First-principles data

| Crystal | Case | Method | Remark | Result |
|---|---|---|---|---|
| amorphous SiO2 with 4.1 OH per nm² | reaction [C2H3O2]* + HfCp(NMe2)3 → NMe2* + [C2H3O2]Hf(C5H5)(NMe2)2 (HfCp(NMe2)3 = (cyclopentadienyl)tris(dimethylamido)hafnium) at a full inhibitor layer of acetic acid (bound by AcOH + OH* → C2H3O2* + H2O; 3.4 per nm²), less one molecule per cell,, 1.45 nm² cell, gas at 10 Pa | transition-state theory on r2SCAN+rVV10 | not checked against measurements; an unconfirmed saddle; one patch of a glass that a learned potential made; the separated products may be too high; the slab has a lower form; with estimated vibrations | log10 of the net rate per site in s⁻¹, ignoring competing reactions (150 °C) -9.3; log10 of the net rate per site in s⁻¹, ignoring competing reactions (250 °C) -8.5; log10 of the net rate per site in s⁻¹, ignoring competing reactions (350 °C) -8.0 |
| NH2/NH-terminated amorphous Si3N4 (4.3 NH2/nm², 4.3 NH/nm²) | reaction N-H* + MoCl5 → N-MoCl4* + HCl at a full inhibitor layer of pivalic acid (bound by tBuCOOH + NH2* → C5H9O2* + NH3; 3.4 per nm²), less one molecule per cell,, 1.16 nm² cell, gas at 10 Pa | transition-state theory on optB88-vdW//r2SCAN+rVV10 | not checked against measurements; from a constrained structure, not a true saddle; its edge-sharing tetrahedra may be unusually reactive; one patch of a glass that a learned potential made; the slab has a lower form; the true top may be higher; with estimated vibrations | log10 of the net rate per site in s⁻¹, ignoring competing reactions (250 °C) 3.5; log10 of the net rate per site in s⁻¹, ignoring competing reactions (400 °C) 3.1; log10 of the net rate per site in s⁻¹, ignoring competing reactions (550 °C) 2.7 |
| bare Ru(0001) | reaction Ru(tmm)(CO)3 → Ru(tmm)(CO)2* + CO* (Ru(tmm)(CO)3 = tricarbonyl(trimethylenemethane)ruthenium) at a full inhibitor layer of pivalic acid (bound by tBuCOOH → C5H9O2* + ½ H2; 3.8 per nm²), less one molecule per cell,, 1.57 nm² cell, gas at 10 Pa | transition-state theory on rev-vdW-DF2//r2SCAN+rVV10 | not checked against measurements; from a constrained structure, not a true saddle; the inhibitors move aside, over an unknown barrier; the rate leaves out the wait in a deeper state, so may be far too fast; the top may be a constrained point on the way into the layer; with estimated vibrations | log10 of the net rate per site in s⁻¹, ignoring competing reactions (150 °C) -6.6; log10 of the net rate per site in s⁻¹, ignoring competing reactions (250 °C) -5.7; log10 of the net rate per site in s⁻¹, ignoring competing reactions (350 °C) -5.0 |
| a-Al2O3 (7.2 OH/nm²) | reaction O-H* + MoO2Cl2 → O-MoO2Cl* + HCl at a full inhibitor layer of CF3COOH (bound by CF3COOH + OH* → C2O2F3* + H2O; 3.6 per nm²), 1.11 nm² cell, gas at 10 Pa | transition-state theory on HSE06-D3(BJ)//r2SCAN+rVV10 | not checked against measurements; an unconfirmed saddle; one patch of a glass that a learned potential made; other bonds change too; the slab has a lower form; with estimated vibrations | log10 of the net rate per site in s⁻¹, ignoring competing reactions (250 °C) -8.4; log10 of the net rate per site in s⁻¹, ignoring competing reactions (400 °C) -6.7; log10 of the net rate per site in s⁻¹, ignoring competing reactions (550 °C) -5.5 |